compound	case	theory	remark	initial-state Zn 1s binding energy relative to the average for zinc in the defect-free film [eV]	initial-state ΔBE(Zn 1s) vs. the same atom without the defect [eV]
amorphous In-Ga-Zn oxide (In:Ga:Zn = 1:3:6)	Zn atom (bonded to 4 O; 3.39 Å from the defect) at an O vacancy holding one H (charge +1; as H on metal; the missing O was bonded to 1 In, 1 Ga and 2 Zn; nearest metals Zn at 1.9 Å, Zn at 2.0 Å, Ga at 2.4 Å, In at 2.4 Å and Zn at 2.9 Å)	r2SCAN	not checked against measurements; a learned potential made the glass; without the cell's charged background, about 0.2 eV higher per unit of positive charge; with the core hole its sign may differ	-0.01	0.25
amorphous In-Zn oxide (In:Zn = 1:3)	Zn atom (bonded to 4 O; 3.82 Å from the defect) at an O vacancy (charge 0; the missing O was bonded to 1 In and 3 Zn; nearest metals Zn at 1.8 Å, Zn at 1.9 Å, In at 2.2 Å, Zn at 2.8 Å and Zn at 3.4 Å)	r2SCAN	not checked against measurements; a learned potential made the glass; with the core hole its sign may differ	-0.25	0.05
amorphous gallium zinc oxide with an atomic Ga:Zn ratio of 1:1	Zn atom (bonded to 3 O and 1 H; to 4 O without the defect; 1.77 Å from the defect) at an O vacancy holding two H (charge 0; as two H on metals; the missing O was bonded to 1 Ga and 2 Zn; nearest metals Ga at 1.8 Å, Zn at 2.0 Å, Zn at 2.1 Å, Zn at 2.8 Å and Zn at 3.7 Å)	r2SCAN	not checked against measurements; a learned potential made the glass; with the core hole its sign may differ	0.34	0.91
amorphous indium zinc oxide with an atomic In:Zn ratio of 1:1	Zn atom (bonded to 5 O; 3.93 Å from the defect) at interstitial H (charge -1; as H on metal; nearest metals Zn at 1.6 Å, In at 2.0 Å, Zn at 2.4 Å, Zn at 2.7 Å and Zn at 3.1 Å)	r2SCAN	not checked against measurements; a learned potential made the glass; usually not the lowest form at this charge; includes a lasting rearrangement of the glass; without the cell's charged background, about 0.2 eV higher per unit of positive charge; with the core hole its sign may differ	-0.22	0.14